According to RPBE, PH3 on O-precovered Ru(0001) (quarter monolayer, hcp hollows, 2×2 periodicity) (non-dissociative adsorption, θ = 0.99 nm⁻²) (remark: not checked against measurements; at best metastable, as a reacted form is lower in r2SCAN+rVV10) has an adsorption energy (negative if bound) of -1.15 eV. According to HSE06 on r2SCAN+rVV10 geometries, AlN:Gd (33.3 cat%), layered hexagonal structure with the layers fixed flat (+2% biaxial strain relative to the wurtzite phase's (0001) plane, one Al32Gd16N48 SQS cell) (remark: not checked against measurements; 4f levels left out) has a highest filled level relative to the wurtzite film's (aligned at the anions) of 0.68 eV and a lowest empty level relative to the wurtzite film's (aligned at the anions) of -0.41 eV. At the PBEsol on r2SCAN+rVV10 geometries level, anatase TiO2 with 1 Ga for Ti and 1 P for Ti in 16 formula units (lowest arrangement found, stress-free, space group P1, the ideal anatase cell's axes a ≤ b) (remark: not checked against measurements) shows a mean Born effective charge of Ti along a of 6.63 e, a mean Born effective charge of Ti along b of 5.99 e, a mean Born effective charge of Ti along c of 5.37 e, a mean Born effective charge of Ga along a of 2.93 e, a mean Born effective charge of Ga along b of 4.15 e and a mean Born effective charge of Ga along c of 3.92 e. At the RPBE ΔSCF on r2SCAN+rVV10 geometries level, a Hf atom (in Cl3Hf; bonded to 3 Cl, and to 4 Mo of the surface) of the adsorbed product of the step HfCl4 → HfCl3* + Cl* on bare Mo(110) (coverage 0.89 per nm²) (remark: its lab check passed, but had no case like this; its calibration, in a metal, may not carry over; the product may have lower forms; less sure for a transition metal in a compound) shows a core-level Hf 4f7/2 binding energy (from the Fermi level, calibrated to one measured line) of 15.37 eV. According to HSE06 hybrid DFT, an extra hydrogen atom in an interstitial position near the boundary between HfO2/SiO2 and the (001) face of Si0.5Ge0.5 strained to match silicon (0.3 Å into the Si0.5Ge0.5 from interface 1, the upper (001) face of Si0.5Ge0.5 against SiO2, bonded to 1 Ge + 1 Si at charge +1, bonded to 1 Si at charge -1) (remark: one site in one model; this method missed its lab check; includes rebonding) has a mass-weighted displacement ΔQ between the charge states (+1/-1) of 10.6 amu^½ Å. At the LC-ωPBE-D3(BJ)/SMD//B3LYP-D4 level, the aqueous oxidation of the Si-H bond of Si(SiH3)(PH2)(OH)-H (a cluster model of silicon with phosphorus) by H2O2 (3 additional explicit water molecules, 1 M etchant, stepwise oxidation) (remark: this method missed its lab check; in ωB97M-V/SMD it lies below a neighboring minimum, so is no barrier from that side) shows a Gibbs energy of the first transition state relative to the separated reactants (Si-O forms and H transfer, 25 °C) of 74.4 kJ/mol. At the r2SCAN meta-GGA level, Ag on Ti's site in amorphous TiN (mean over sites) (remark: not checked against measurements; a learned potential made the glass; only 1 site gave a value; sites were chosen for an easy hop of the host's atom) shows a barrier to hop into a neighbouring Ti vacancy of 0.57 eV and an activation energy of the vacancy hop relative to Ti's own (barrier difference less binding) of -0.21 eV. According to rev-vdW-DF2, Ge-substituted tetragonal MoSi2(112) (Si-terminated, one Si → Ge, site depth 4.4 Å) (remark: this method missed its lab check on pure metals) has a substitution energy (Ge taken from solid Ge, Si returned to solid Si) of 0.58 eV.